Calculated properties

A surface Mo atom (bonded to 10 Mo, and to Al of the adsorbate; 0.1 Å below the adsorbate-free surface's top heavy atom) beside intact adsorbed AlMeCl2 on clean Mo(110) (adsorbed at an areal density of 0.89/nm²) was studied in r2SCAN ΔSCF on r2SCAN+rVV10 geometries (remark: its lab check passed, but had no case like this; at best metastable, as a reacted form is lower), where its binding energy of the Mo 3d5/2 photoemission line (zero at the Fermi level, calibrated using one measured line) equals 227.44 eV, its Mo 3d5/2 core-level shift with respect to the substrate line equals -0.46 eV, its Mo 3d5/2 initial-state shift vs. the substrate line equals -0.41 eV and its core-hole screening contribution to the Mo 3d5/2 BE shift relative to the substrate signal equals -0.05 eV.
Within HSE, a S–C defect pair (S_O–C_Si) in α-quartz SiO2 in #154 (energetically preferred configuration in each charge state) (remark: the supercell may bias an open shell's anisotropy; not checked against measurements) is found to have a P_min (q = +1, EF at VBM), lowest principal value of the elastic dipole tensor Pij (P > 0 for expansion) of -9.6 eV, a median eigenvalue of Pij for q = +1 and EF = Ev (positive = lattice expansion) of -6.4 eV and a largest elastic dipole eigenvalue at charge +1, Fermi energy at the valence-band maximum (positive if the lattice expands) of 12.4 eV.
Within HSE, a Ge vacancy near the interface of HfO2 on Ge(001) (1.8 Å into the Ge from interface 1, the upper (001) face of Ge against HfO2, at a site bonded to 4 Ge) (remark: one site in one model; the defect moves or rebonds away from this site; includes a wider rearrangement of the stack; this method missed its lab check; includes rebonding) is found to have a vertical charge transition level above the Ge VBM (charge +3 → +2) of 0.46 eV, a Franck-Condon relaxation energy in charge state +2 after the vertical transition from +3 of 0.43 eV, a vertical charge transition level above the Ge VBM (charge +2 → +3) of -0.39 eV, a Franck-Condon relaxation energy in charge state +3 after the vertical transition from +2 of 0.42 eV and a ΔQ between the relaxed geometries of charge states +3 and +2 of 4.6 amu^½ Å.
the Si(OH)2F-GeH3 + HO2⁻ reaction in aqueous solution (Si–Ge bond oxidation, SiGe cluster model) (stepwise oxidation mechanism, 3 additional explicit waters, etchant concentration 1 mol/L) was studied in LC-ωPBE-D3(BJ)/SMD//B3LYP-D4 (remark: this method missed its lab check; the vibrations don't confirm a saddle), where its ΔG of TS1 for Si-O bond formation at 25 °C with respect to the separate reactants equals 16.5 kJ mol⁻¹.
F at the coincidence interface of Ru(0001) with β-Si3N4(0001) (one solute atom per 1.58 nm², matched at 25:3 surface cells, rotated by 30°, Si3N4 strained by 2.6% and 2.6%) was studied in GGA-PBEsol (remark: the same calculation in r2SCAN missed its lab check; an idealized interface, with no sites tried inside the Si3N4; the fracture surfaces are metastable), where its Rice-Wang ΔW_sep per solute, solute retained on the cleaved Ru surface (< 0 embrittling) equals -1.21 eV.
Within ωB97M-V//ωB97X-D3(BJ), the reactant complex of the gas-phase protolysis Rh(CH2CHCHCH2)Cp + CH3C(O)OH → Rh(CH2CHCHCH2)(CH3C(O)O) + CpH (spin multiplicity 1) (remark: not checked against measurements) is found to have a H − H(separated reactants) at 298 K of -33.6 kJ mol⁻¹.
Mg3/Cu(100) (most stable configuration found, no reaction with the surface) was studied in GGA-PBEsol (remark: the same calculation in r2SCAN+rVV10 missed its lab check; a much lower form may have been missed; the program warned about an electronic state), where its average adatom–adatom binding energy per atom of the cluster, isolated-adatom reference (positive = attractive) equals 0.06 eV, its dissociation energy for loss of one atom as an isolated adatom equals 0.06 eV, its excess energy per atom relative to the bulk metal equals -0.31 eV and its binding energy per atom relative to free atoms (positive = bound) equals 2.03 eV.
the Mo adatom on Al-terminated C2/m Al8Mo3(201) (ideal cut, cell with β = 101°) was studied in RPBE (remark: not checked against measurements; its lowest form is Mo on Al's site plus Al adatom; may not be converged with the cell's size; uses lower magnetic states in which it wasn't relaxed; another, rearranged cut of this plane is lower; this ideal face wouldn't be stable in equilibrium), where its effective formation energy at 300 °C relative to the stoichiometric bulk crystal equals 0.53 eV.